Computed values

| Compound | Case | Theory | Remark | Result |
|---|---|---|---|---|
| AlCl₃ adsorbed on Si(111) with monolayer OH termination of the top Si atoms | molecular adsorbate, areal density 0.87 nm⁻² | rev-vdW-DF2//r2SCAN+rVV10 | not checked against measurements; an idealized termination | adsorption energy using one-half the total energy of free Al₂Cl₆ as the zero -1.16 eV |
| CH₄/porous graphene (one molecule, free-standing sheet, one C6 ring removed, 6 rim atoms with one H each) | - | RPBE-D3(0) on r2SCAN+rVV10 geometries | r2SCAN+rVV10 missed its lab check on the few such cases measured | physisorption energy E_phys (negative if exothermic) -0.186 eV |
| adsorbed AlCl₃ on TMS-capped α-cristobalite SiO₂(101), 2.4 O-TMS/nm² and 2.4 OH/nm² | molecular adsorbate, areal density 0.61 nm⁻² | rev-vdW-DF2//r2SCAN+rVV10 | not checked against measurements; distant slab atoms move, so it may depend on the cell's size; one of several forms of this termination | adsorption energy using one-half the total energy of free Al₂Cl₆ as the zero -0.72 eV |
| AlMe3 adsorbed on AlN(0001), with three F for every four top Al atoms | molecular adsorbate, areal density 1.00 nm⁻² | HSE06-D3//r2SCAN+rVV10 | not checked against measurements; the slab has an unscreened polarization field; a bond of the surface opens | Ead with ½ E(Al2Me6) as the gas-phase reference -3.08 eV |